First-principles data

Q: What does r²SCAN+U give for Cs₂ZnCoO₄ in Fddd, no. 70?
A: The mean combined spin moment of each Co atom and the polarization it induces is 5 Bohr magnetons.

Task: estimate the r²SCAN result for Na₃B₅O₉·H₂O in Pca2₁, no. 29.
Answer: nearest-neighbour H–O distance 0.98 Å, nearest-neighbour B–O distance 1.36 Å and nearest-neighbour Na–O distance 2.26 Å